DFT results

* Ga5As4Sb (Cm), (010) surface, 8.3 Å film: r²SCAN (remark: doubtful: it includes the strain energy of another functional's geometry) surface energy per unit area 0.64 J/m²